Simulation summary

1. ordered Zr₀.₂₅Ti₀.₇₅O₂ (C222, No. 21), under uniaxial strain of -2.4% in the [001] direction: PET-OMat-S (machine-learned potential) average volume per atom 12.4 Å³ per atom